DFT results

ScPuSe₂ (R-3m)
functional: DFT-r2SCAN
formation energy: -1.89 eV per atom

Ti₆Sn₂Sb (P-62m)
functional: DFT-r2SCAN
formation energy: -0.37 eV per atom